Calculated properties

* AlN (aluminium nitride), (Ga$_\text{Al}$ + Li$_\text{Al}$) complex, charge -1, spin 1/2, about Cs symmetry, nucleus: N with 3 Al at 1.82 to 1.85 Å and 1 Li at 1.95 Å, 3.31 Å from the atom with the most spin, mean of 2 alike: DD-PBE0 on HSE06 geometries isotropic ¹⁴N hyperfine coupling a 2.92 MHz, axial ¹⁴N hyperfine coupling b (A∥ = a + 2b) 1.96 MHz, net spin on the atom (in its Voronoi cell) 0.036 electrons
* GaN (gallium mononitride), Pt$_\text{Ga}$ center, charge +2, spin 1/2, about Cs symmetry, nucleus: N with 4 Ga at 1.92 to 1.96 Å, 4.91 Å from the atom with the most spin, mean of 2 alike: DD-PBE0 on HSE06 geometries isotropic ¹⁴N hyperfine coupling a 3.44 MHz, axial ¹⁴N hyperfine coupling b (A∥ = a + 2b) 1.37 MHz, quadrupole coupling eQVzz/h of ¹⁴N 0.18 MHz, net spin on the atom (in its Voronoi cell) 0.025 electrons
* c-boron nitride, (Be$_\text{B}$ + Be$_\text{B}$) complex, charge -1, spin 1/2, about C2v symmetry, nucleus: N with 2 B at 1.49 Å and 2 Be at 1.69 to 1.70 Å, with the most spin: DD-PBE0 on HSE06 geometries isotropic ¹⁴N hyperfine coupling a 13.2 MHz, axial ¹⁴N hyperfine coupling b (A∥ = a + 2b) 23.3 MHz, quadrupole coupling eQVzz/h of ¹⁴N 2.63 MHz, net spin on the atom (in its Voronoi cell) 0.408 electrons